NbTa3As4P4 [#8] | PET-MAD-S 1.6 (machine-learned potential) | formation enthalpy: -0.6 eV per atom